DFT results

| Crystal | Space group | System | Method | Remark | Result | expt. |
|---|---|---|---|---|---|---|
| K2BrI | P4/mmm | Te substituting for I, 1 in 8 | DFT-PBE | - | a 4.179 Å; length of lattice vector c 8.457 Å; avg. dopant–NN distance (8 neighbors) 3.687 Å; relative change in mean atomic volume -0.270 % | - |
| Cu2O | Pn-3m | N substituting for O, 25% N | DFT-PBE | - | a 4.292 Å; avg. dopant–NN distance (4 neighbors) 1.828 Å; relative change in mean atomic volume -1.173 % | - |
| Sb3TeSe2 | P-3m1 | S substituting for Te, 1 in 8 | PBE+D3(BJ) | - | a 4.149 Å; length of lattice vector c 22.39 Å; avg. dopant–NN distance (6 neighbors) 3.002 Å; relative change in mean atomic volume -0.929 % | - |
| YScInN3 | Imm2 | - | DFT-PBEsol | - | a 3.305 Å; unit-cell parameter b 4.686 Å; length of lattice vector c 9.806 Å; ρ_calc 6.358 g/cm3; ⟨d_NN⟩ 2.282 Å; shortest interatomic distance d_min 2.241 Å | - |
| 6H-ZnS | P63mc | In substituting for Zn (site 3 of 3), 1 in 18 | DFT-PBE | - | a 3.877 Å; length of lattice vector c 19.08 Å; avg. dopant–NN distance (4 neighbors) 2.608 Å; relative change in mean atomic volume 2.669 % | - |
| 15R-SiC | R3m | B substituting for C (site 3 of 5), 1-in-20 replacement | DFT-PBEsol | - | a 3.086 Å; length of lattice vector c 38.06 Å; avg. dopant–NN distance (4 neighbors) 1.950 Å; relative change in mean atomic volume 1.090 % | - |
| HCdOCl | P6_3mc | - | DFT-r2SCAN | - | a 3.695 Å; length of lattice vector c 10.26 Å | a = 3.66, c = 10.27 Å (CdI2 type) |
| CsY2CAs | P4mm | Ca substituting for Y, with 12.5% calcium and +1% equibiaxial strain parallel to (001) in the ordered crystal's frame | DFT-PBE | - | a 4.844 Å; length of lattice vector c 7.606 Å; avg. dopant–NN distance (2 neighbors) 2.593 Å; relative change in mean atomic volume 0.009 % | - |
| NbWMo2Se8 | P-6m2 | - | r2SCAN+rVV10 | - | a 3.346 Å; length of lattice vector c 26.09 Å | - |
| CSi3 | P3m1 | B substituting for Si (next to 1 C), 1-in-27 replacement | DFT-r2SCAN | - | a 3.372 Å; length of lattice vector c 5.819 Å; mean dopant–nearest-neighbour distance 1.709 Å; relative change in mean atomic volume -2.606 % | - |
| LaRu3Si2 | P6/mmm | Sb substituting for Si, Sb doping level: 25% | DFT-PBEsol | - | a 5.707 Å; length of lattice vector c 3.634 Å; avg. dopant–NN distance (6 neighbors) 2.579 Å; relative change in mean atomic volume 4.724 % | - |
| V2AlC MAX phase | - | In substituting for Al, 1-in-8 replacement | DFT-r2SCAN | - | a 2.900 Å; length of lattice vector c 13.18 Å; avg. dopant–NN distance (12 neighbors) 2.841 Å; relative change in mean atomic volume 1.572 % | - |
| trigonal Te | P3_221 | substitutional Se dopant, 1-in-27 replacement | PBE+D3(BJ) | doubtful: the k-mesh, or the interpolation on it, may be too coarse | a 4.331 Å; length of lattice vector c 6.020 Å; avg. dopant–NN distance (2 neighbors) 2.676 Å; relative change in mean atomic volume -0.712 % | - |
| In2GaSb3 | Cm | Te substituting for Sb (next to 2 Ga and 2 In), 1-in-15 replacement | DFT-r2SCAN | - | a 7.885 Å; unit-cell parameter b 13.65 Å; length of lattice vector c 4.569 Å; avg. dopant–NN distance (4 neighbors) 2.890 Å; relative change in mean atomic volume 1.638 % | - |
| SiC2N4 | Pn-3m | - | DFT-PBE | - | a 6.684 Å; ρ_calc 1.202 g/cm3; ⟨d_NN⟩ 1.277 Å; mean Si–neighbor distance (4 nearest neighbors) 1.685 Å | - |
| ordered In0.6Al0.4As | Cm | - | DFT-r2SCAN | - | a 7.252 Å; unit-cell parameter b 21.01 Å; length of lattice vector c 4.186 Å | - |